Simulation summary

We ran HSE06 on ordered KTa0.5Nb0.5O3 (I4mm) (remark: doubtful: it includes the strain energy of another functional's geometry) and found that its alloy formation enthalpy from the P4mm parent compounds KNbO3 and KTaO3 is 2.952 meV atom⁻¹.